| Compound | Space group | Functional | Remark | ZrH2–HfH2 mixing energy (I4/mmm endmembers as reference) [meV atom⁻¹] |
|---|---|---|---|---|
| tetragonal ordered Hf0.5Zr0.5H2 | P4/mmm | LAK | doubtful: it includes the strain energy of another functional's geometry | -1.714 |